DFT results

Formula & Space group & Case & Functional & Calculated widest DOS gap near the Fermi level E$_F$ [eV] & Calculated energy of the lowest unoccupied state relative to the highest occupied state [eV] \\
\hline
In6P2As3Sb & C2 & neutral As vacancy (site 2 of 3), 36-atom cell & DFT (r2SCAN) & 0.396 & 0.000 \\